First-principles data

## bare Cu(111) as against amorphous HfO<sub>2</sub> with 6.7 × 10¹⁴ OH/cm², initial uptake of (cyclopentadienyl)tris(dimethylamido)hafnium after the inhibitor trimethoxy(propyl)silane (100 Pa; a layer with a one-molecule gap in each cell wherever it stays), precursor at 10 Pa
transition-state theory on optB88-vdW//r2SCAN+rVV10 (no better than guessing on published processes) results
remark: r2SCAN+rVV10 missed its lab check on sticking probabilities; first steps on ideal surfaces, not a film's selectivity; one patch of a glass that a learned potential made; this approach missed its lab check on selectivity
log10 of the uptake rate on Cu(111) over that on HfO2 (150 °C): 12.4